Q: What does PET-OMAD-S (machine-learned potential) give for BaAuIn₂Ge in I4mm?
A: The bulk modulus B is 54 GPa.